[r2SCAN] Zn2SnSiN4 [Pmn21, #31], at 300 kelvin: median mean free path of heat carriers = 380 nm, median group velocity of heat-carrying phonons = 3.6 km s⁻¹, median lifetime of heat-carrying phonons = 82 ps